Formula & Symmetry & System & Method & Remark & Result \\
\hline
BNb4Si (101) & P4/mcc & film 7.6 angstroms in thickness & DFT (r2SCAN) & - & electron work function 3.55 eV \\
CaPtSi (calcium platinum silicide) & Pnma & (010) face, film 8.7 angstroms in thickness & r2SCAN-L & - & electron work function 3.38 eV \\
Ca2AgAl7 intermetallic & P4mm & Mg_Ag, 1 in every 4 substituted & DFT (LDA) & - & density of states N(E) averaged over approximately E_F ± 0.4 eV 0.273 states/eV per atom \\
VCrB2 (vanadium chromium boride) & Amm2 & Mo_V, 1 in every 7 substituted & DFT (r2SCAN) & - & substitution energy E_sub 1.08 eV \\
UBi2 & P4/nmm & (100) surface, 8.8 Å film & DFT (LDA) & not the ground state & magnetic moment per atom 0.72 μ_B/atom \\
CaWO4 & I41/amd & (100) surface, 11.0 Å film & DFT (r2SCAN) & - & ionization energy 7.88 eV \\
KTlTe2 (potassium thallium telluride) & I4/mcm & I_Te, 1 in every 16 substituted & PET-OMat-S (machine-learned potential) & - & substitution energy E_sub -0.92 eV \\
Sn3Ge7Si6 & R3m & - & LC-ωPBE & - & computed largest E_g near the Fermi energy 4.243 eV; computed occupied-unoccupied gap 4.243 eV \\
VMoPt4Si6 & Pm & neutral Pt vacancy (site 1 of 4), 24-atom cell, from the pure elements & hybrid DFT (HSE06) & doubtful: it includes the strain energy of another functional's geometry & energy of formation 3.09 eV \\
MgCdHgS3 & Cm & Al substituting for Hg (site 2 of 2), 1 in 4 & DFT (r2SCAN) & - & computed largest E_g near the Fermi energy 1.483 eV; computed occupied-unoccupied gap 0.000 eV \\
MgCdZnS3 (magnesium cadmium zinc sulfide) & Cm & Mg_Cd (q = 0), supercell of 36 atoms & DD-RSH-CAM & - & computed largest E_g near the Fermi energy 3.921 eV; computed occupied-unoccupied gap 3.921 eV \\
Ba3RhC3N3 & P63/m & (0001) surface, 11.5 Å film & optPBE-vdW & doubtful: it includes the strain energy of another functional's geometry & surface formation energy 0.63 J/m² \\
TaVMoC2 (tantalum vanadium molybdenum carbide) & R3m & - & MACE-MPA-0 (machine-learned potential) & - & heat of formation -0.43 eV per atom \\
Gd3SnO & C222 & In substituting for Sn, 1 in 6 & HISS & - & total spin magnetic moment of the cell 0.133 μB; largest local spin magnetic moment μ_spin 7.150 μB \\
Nb6RuAu intermetallic & Pm-3 & Au_Ru (q = 0), 32-site supercell, all Δμ = 0 relative to the elemental phases & DFT (r2SCAN) & - & energy of formation 0.49 eV \\
CrIr5 intermetallic & Amm2 & v_Cr (q = 0), Cr-rich environment, 36 atoms per supercell & PET-OMat-S (machine-learned potential) & - & energy of formation 2.56 eV \\
Al2SiTe & I-42d & (110) surface, 14.7 Å film & DFT (PBEsol) & - & electron affinity (EA) 4.55 eV \\
Zr2TiN & P63/mmc & - & hybrid DFT (HSE06) & - & computed band gap 0.00 eV \\
CaLa2Pt2 intermetallic & P4/mbm & - & HISS+SOC & - & computed band gap 0.00 eV \\
Pd5Sn7 intermetallic & I4mm & As_Sn (site 2 of 3), 1 in every 21 substituted & PET-OMAD-S (machine-learned potential) & - & substitution energy E_sub 0.40 eV \\
YSc3Zn8 & P3m1 & - & DFT (r2SCAN) & - & lattice parameter a 5.282 angstrom; lattice constant c 8.502 angstrom \\
Sc2ZrO (scandium zirconium oxide) & P63/mmc & (10-10) face, film 8.2 angstroms in thickness & vdW-DF3-opt1 & - & density of states N(E) averaged over approximately E_F ± 0.2 eV 1.181 states/eV per atom \\
Mg4Au2Zn intermetallic & R-3m & In_Zn, 1 in every 7 substituted & DFT (PBEsol) & - & density of states N(E) averaged over approximately E_F ± 0.4 eV 0.293 states/eV per atom \\
ZrTi4N2 (zirconium titanium nitride) & R-3m & v_Ti (q = 0) (site 1 of 2), 28-site supercell, all Δμ = 0 relative to the elemental phases & MACE-MPA-0 (machine-learned potential) & - & energy of formation 3.31 eV \\
wolframite-type O4ScTa & P2/c & Al_Ta, 1 in every 4 substituted & WC & doubtful: it includes the strain energy of another functional's geometry & substitution energy E_sub 5.61 eV \\
Hf2TaTe6 (hafnium tantalum telluride) & C2/m & - & r2SCAN+D3(BJ) & - & mean interlayer distance 6.971 angstrom \\
Pb7Se3SnTe5 & P1 & In_Pb (site 2 of 7), 1 in every 14 substituted & hybrid DFT (HSE06) & - & computed largest E_g near the Fermi energy 0.208 eV; computed occupied-unoccupied gap 0.000 eV \\
BaVS3 & C2221 & (110) surface, 17.2 Å film & hybrid DFT (HSE06) & doubtful: the result may have an error that comes from the set-up or the analysis & ionization energy 4.80 eV \\
BaSr2Ca4 & P3m1 & - & PET-MAD-S 1.6 (machine-learned potential) & - & V/N 49.5 Å³ per atom \\
CoBiS2 (cobalt bismuth sulfide) & C2/m & - & HISS & - & V/N 19.5 Å³ per atom \\
VCo6Ge (vanadium cobalt germanide) & P4/mmm & - & PBEsol+DMFT & - & largest lasting magnetic moment of any d shell in the paramagnetic regime 0.864 μB; maximum equal-time d-shell moment 1.879 μB \\
TaCu3Zn2 intermetallic & P4/mmm & v_Zn (q = 0), 24-site supercell, all Δμ = 0 relative to the elemental phases & DFT (r2SCAN) & doubtful & energy of formation 1.63 eV \\